First-principles data

Crystal & Symmetry & Theory & Result \\
\hline
PbHoInBr6 & P-31c & r2SCAN+rVV10 & ⟨V_Bader⟩(Pb) 25.4 Å3; ⟨V_Bader⟩(Ho) 15.6 Å3; ⟨V_Bader⟩(In) 31.7 Å3; ⟨V_Bader⟩(Br) 41.2 Å3 \\
Nd2Rh3Ge5 & Ibam, no. 72 & r2SCAN & ⟨V_Bader⟩(Nd) 19.2 Å3; ⟨V_Bader⟩(Rh) 19.5 Å3; ⟨V_Bader⟩(Ge) 17.3 Å3 \\
Mg2CdS3 & Fdd2, no. 43 & r2SCAN & ⟨V_Bader⟩(Mg) 6.4 Å3; ⟨V_Bader⟩(Cd) 20.6 Å3; ⟨V_Bader⟩(S) 36.0 Å3 \\
Cs3La2ScSe6 & C2/m, no. 12 & r2SCAN+rVV10 & ⟨V_Bader⟩(Cs) 37.9 Å3; ⟨V_Bader⟩(La) 22.4 Å3; ⟨V_Bader⟩(Sc) 11.5 Å3; ⟨V_Bader⟩(Se) 38.4 Å3 \\
RbSO3F & Pnma, no. 62 & r2SCAN & ⟨V_Bader⟩(Rb) 25.9 Å3; ⟨V_Bader⟩(S) 3.9 Å3; ⟨V_Bader⟩(O) 18.2 Å3; ⟨V_Bader⟩(F) 15.8 Å3 \\
CuAu-type LiBi & - & r2SCAN & ⟨V_Bader⟩(Li) 4.3 Å3; ⟨V_Bader⟩(Bi) 43.5 Å3 \\
Rh5PtGa4 & P4/mmm, no. 123 & r2SCAN & ⟨V_Bader⟩(Rh) 15.7 Å3; ⟨V_Bader⟩(Pt) 17.5 Å3; ⟨V_Bader⟩(Ga) 10.5 Å3 \\
quadruple perovskite Cs4Bi2MnCl12 & - & r2SCAN+U+rVV10 & ⟨V_Bader⟩(Cs) 38.0 Å3; ⟨V_Bader⟩(Bi) 20.0 Å3; ⟨V_Bader⟩(Mn) 10.9 Å3; ⟨V_Bader⟩(Cl) 32.3 Å3 \\
ScMg3Cu8 & P3m1, no. 156 & r2SCAN & ⟨V_Bader⟩(Sc) 11.6 Å3; ⟨V_Bader⟩(Mg) 6.1 Å3; ⟨V_Bader⟩(Cu) 17.5 Å3 \\
LaIr2Sn2 & P4/nmm, no. 129 & r2SCAN & ⟨V_Bader⟩(La) 22.0 Å3; ⟨V_Bader⟩(Ir) 25.0 Å3; ⟨V_Bader⟩(Sn) 18.8 Å3 \\
breithauptite (nickel monoantimonide) & P63/mmc, no. 194 & r2SCAN & ⟨V_Bader⟩(Ni) 12.8 Å3; ⟨V_Bader⟩(Sb) 21.5 Å3 \\
Mg2Pd5Au & Pbam & r2SCAN & ⟨V_Bader⟩(Mg) 5.4 Å3; ⟨V_Bader⟩(Pd) 18.5 Å3; ⟨V_Bader⟩(Au) 20.7 Å3 \\
ScCo3Si2 & P6/mmm & r2SCAN & ⟨V_Bader⟩(Sc) 10.7 Å3; ⟨V_Bader⟩(Co) 13.6 Å3; ⟨V_Bader⟩(Si) 12.0 Å3 \\
RhPtSn & P63/mmc, no. 194 & r2SCAN & ⟨V_Bader⟩(Rh) 16.2 Å3; ⟨V_Bader⟩(Pt) 18.2 Å3; ⟨V_Bader⟩(Sn) 14.5 Å3 \\
Ba3Pd4Bi4 & Pmmm, no. 47 & r2SCAN+rVV10 & ⟨V_Bader⟩(Ba) 27.8 Å3; ⟨V_Bader⟩(Pd) 26.1 Å3; ⟨V_Bader⟩(Bi) 32.4 Å3 \\
V2Rh5Ir & Amm2 & r2SCAN & ⟨V_Bader⟩(V) 8.9 Å3; ⟨V_Bader⟩(Rh) 14.7 Å3; ⟨V_Bader⟩(Ir) 16.6 Å3 \\